r²SCAN gives F17 K3 Pb5 Th1 (space group P1) a Raman efficiency of the most intense line above 50 cm⁻¹ of 7.6 10⁻⁹ per cm and steradian, a differential Raman cross-section per unit volume summed over all non-LO lines above 50 cm⁻¹ of 135.1 10⁻⁹ per cm and steradian, an area of the dominant Raman line normalised to that of the whole spectrum of 6 % and a maximum zone-center phonon frequency without the nonanalytic correction of 457 cm-1.